CeI2Br2 (No. 15) / r²SCAN+rVV10 / formation energy relative to the convex hull 141 meV per atom / cohesive energy 3.51 eV atom⁻¹ / crystal density 4.65 g cm⁻³ / ΔH_f (incl. SOC) -1.470 eV atom⁻¹
Cu9ZrMg2 (No. 166) / r2SCAN / mean atoms-in-molecules (AIM) charge on Mg 1.57 e / mean atoms-in-molecules (AIM) charge on Zr 1.62 e / mean atoms-in-molecules (AIM) charge on Cu -0.53 e